The band of the symmetric N-H stretch of weakly hydrogen-bonded NH2 bonded to Si (3 modes per cell) at the reacting site before the step N-H* + SiPh(OMe)3 → N-SiPh(OMe)2* + MeOH on β-Si$_3$N$_4$(0001) with NH$_2$ and NH coverages of 6.0 and 6.0 nm⁻² (1.5 nm² surface cell) was studied in PBEsol (remark: not checked against measurements; rough, from few k-points), where its infrared intensity (per cell, summed over both in-plane directions) equals 760 km/mol.

Within rev-vdW-DF2, the band of the C-C stretch of CH3 bonded to C (mixed with the N-C stretch of CH2 bonded to C and N; the 3rd highest in wavenumber of 3 such; 2 modes per cell) at the reacting site after the step Si-H* + Hf(NEtMe)4 → Si-Hf(NEtMe)3* + HNEtMe on 2×1-reconstructed (100) face of silicon with one hydrogen atom chemisorbed on every dimer atom (1.2 nm² surface cell) (remark: not checked against measurements; the product may have lower forms) is found to have an infrared intensity (per cell, field normal to the surface) of 5.0 km/mol.

The band of the twist of CH2 bonded to C and N (mixed with the bend of OH bonded to Si; the higher in wavenumber of 2 such; one mode per cell) at the reacting site after the step O-H* + SiMe3(NC4H8) → O-SiMe2(NC4H8)* + CH4 on amorphous SiO2 with 4.1 OH per nm² (1.5 nm² cell) was studied in rev-vdW-DF2 (remark: not checked against measurements; one small patch, and a learned potential made the glass; the product may have lower forms), where its infrared intensity (per cell, field normal to the surface) equals 0.2 km/mol.

The band of the Hf-F stretch of F bonded to Hf and W (mixed with the symmetric Hf-O stretch of OH bonded to two Hf; the higher in wavenumber of 2 such; 2 modes per cell) at the reacting site after the step O-H* + WF6 → O-WF5* + HF on hydroxylated m-HfO$_2$($\bar{1}$11) with 2.3 terminal and 2.3 bridging OH groups per nm² (1.3 nm² surface cell) was studied in rev-vdW-DF2 (remark: not checked against measurements; other bonds also changed, which the equation doesn't show; the product may have lower forms; less sure, as it couples to atoms that were held), where its infrared intensity (per cell, field normal to the surface) equals 52 km/mol.

Within PBEsol, the band of the bend of NH bonded to Al and Hf (mixed with the antisymmetric Al-N stretch of NH bonded to three Al; the lower in wavenumber of 2 such; one mode per cell) at the reacting site after the step N-H* + Hf(NEtMe)4 → N-Hf(NEtMe)3* + HNEtMe on NH$_2$/H-terminated AlN(10$\bar{1}$0) (one NH$_2$ on each surface Al, one H on each surface N) (0.9 nm² surface cell) (remark: not checked against measurements; the product may have lower forms) is found to have an infrared intensity (per cell, field normal to the surface) of 0.9 km/mol.

Within PBEsol, the band of the symmetric N-C stretch of CH3 bonded to N (one mode per cell) at the reacting site after the step SiMe3* → SiMe2* + Me* (earlier: SiMe3(NMe2) dissociates at its bond to NMe2) on uncovered (111) face of iridium (1.0 nm² surface cell) (remark: not checked against measurements; the product may have lower forms) is found to have an infrared intensity (per cell, field normal to the surface) of 2.4 km/mol.

Within rev-vdW-DF2, the band of the antisymmetric C-H stretch of CH3 bonded to Al (2 modes per cell) at the reacting site after the step AlMe3 → AlMe2* + Me* on Ru(0001) surface with a (2×2) overlayer of O in hcp hollows at 0.25 ML coverage (1.0 nm² surface cell) (remark: not checked against measurements; the product may have lower forms) is found to have an infrared intensity (per cell, field normal to the surface) of 2.6 km/mol.

Within PBEsol, the band of the symmetric C-H stretch of CH3 bonded to N (one mode per cell) at the reacting site after the step NMe2* → NMe* + CH3* (earlier: NMe2 is adsorbed alone) on uncovered (110) face of molybdenum (1.1 nm² surface cell) (remark: not checked against measurements; the product may have lower forms) is found to have an infrared intensity (per cell, field normal to the surface) of 20 km/mol.

Within r2SCAN+rVV10, the band of the Hf-O stretch of O bonded to Al and Hf (mixed with the antisymmetric Al-O stretch of O bonded to three Al and Hf; Al-O stretch of O bonded to three Al and Hf; one mode per cell) at the reacting site after the step HfCl3* → HfCl2* + Cl* (earlier: HfCl4 dissociates at its bond to Cl) on Al$_2$O$_3$(0001) (α phase, bare surface) (1.4 nm² surface cell) (remark: not checked against measurements; other bonds also changed, which the equation doesn't show; the product may have lower forms; less sure, as it couples to atoms that were held) is found to have an infrared intensity (per cell, field normal to the surface) of 51 km/mol.

Within rev-vdW-DF2, the band of the O-H stretch of OH bonded to Si (one mode per cell) at the reacting site after the step O-H* + Hf(NMe2)4 → O-Hf(NMe2)3* + HNMe2 on Si$_{0.5}$Ge$_{0.5}$(100), with OH on each dimer's Si and H on its Ge, on alternate sides of the row (1.2 nm² surface cell) (remark: not checked against measurements; one random arrangement of the alloy; the product may have lower forms) is found to have an infrared intensity (per cell, field normal to the surface) of 5.7 km/mol.

Within r2SCAN+rVV10, the band of the symmetric Rh-O stretch of O bonded to three Rh (one mode per cell) at the reacting site after the step OMe* → O* + CH3* (earlier: OMe is adsorbed alone) on bare Rh(111) (1.0 nm² cell) (remark: not checked against measurements; the product may have lower forms) is found to have an infrared intensity (per cell, field normal to the surface) of 4.9 km/mol.

Within PBEsol, the band of the S-H stretch of SH bonded to Zn (mixed with the free S-H stretch of hydrogen-bonded SH2 bonded to Zn; one mode per cell) on zinc-blende ZnS(110), with one H2S for each top Zn, a third of them split into SH and H (1.2 nm² cell) (remark: not checked against measurements) is found to have an infrared intensity (per cell, field normal to the surface) of 0.0 km/mol.